First-principles data

[DFT-PBEsol] In2Se (space group R-3m, #166): average volume per atom = 26.3 Å3/atom
[DFT (r2SCAN)] Al5Sb3As2 (space group Cm, #8), (001) biaxial strain, ε = +2.25%: average volume per atom = 27.4 Å3/atom
[r2SCAN+SOC] Rb3Sc2AlSb3H3 (space group R3, #146): average volume per atom = 29.9 Å3/atom
[DFT (r2SCAN)] AgGa2Ge (space group P4/mmm, #123) (remark: doubtful: it relaxed to a cell whose proportions differ from the given one's by over 8%): average volume per atom = 18.0 Å3/atom